Computed values

When Au diffusion along the Cu(111)/Ti-terminated TiN(111) coincidence interface (4:3 supercell match, relative rotation 30°, with the strain (-2.4% and -2.4%) applied to TiN) is calculated with r²SCAN (remark: this method missed its lab check; an idealized interface; may depend on the cell's width), the Au interstitial(cy) migration barrier along [-101] is 0.92 eV and the Au interstitial(cy) migration barrier along [1-21] is 0.92 eV.